When a 2D sheet of Sb2Se2Te (bilayer, 180° twist, Se on top of Se) is calculated with HSE06@PBE (remark: doubtful), the ionization energy is 4.54 eV.
When a sheet of CdF2 (two layers, parallel, F over a deeper F) is calculated with PBE+D3(BJ), the ionization energy is 8.83 eV.